Calculated properties

When amorphous Si94Ca6 oxynitride with 52% N is calculated with r²SCAN+rVV10 (remark: a learned potential made the glass; this method failed its lab check; its conductivities tend to be low), the Allen-Feldman thermal conductivity at 300 K is 1.15 W/m-K and the α(300 K) is 0.580 mm²/s.